HSE06 hybrid DFT run on alpha-Al2O3, calcium dopant on an aluminum site adjacent to a germanium dopant on an aluminum site, charge -1, spin 1/2, about C3 symmetry, nucleus: Al with 6 O at 1.84 to 1.99 Å, 3.51 Å from the atom with the most spin, mean of 3 alike (remark: this charge is never the stable one) finished: quadrupole coupling constant CQ(²⁷Al) = 2.93 MHz, electric field gradient asymmetry parameter = 0.81, Voronoi spin population of the atom = 0.003 electrons, site-projected net spin of s character (PAW sphere) = 0.001 electrons, p-orbital spin population in the atom's PAW sphere = 0.001 electrons, integrated d spin density inside the atomic PAW sphere = 0.001 electrons
DD-PBE0 on HSE06 geometries run on AlN, carbon dopant on a nitrogen site adjacent to a scandium dopant on an aluminum site, charge 0, spin 1/2, about C3v symmetry, nucleus: Al with 3 N at 1.88 to 1.90 Å and 1 C at 1.95 Å, 1.95 Å from the atom with the most spin, mean of 3 alike finished: quadrupole coupling constant CQ(²⁷Al) = 3.07 MHz, Voronoi spin population of the atom = 0.007 electrons